First-principles data

RPBE + defect scattering theory run on niobium (Nb) [Im-3m], point defect Cd_Nb finished: dρ_0/dc (c → 0) = 4.44 μΩ cm per at.%
r2SCAN + defect scattering theory run on tantalum (Ta) [Im-3m], point defect Cr_Ta (remark: it's magnetic in only some functionals) finished: dρ_0/dc (c → 0) = 1.90 μΩ cm per at.%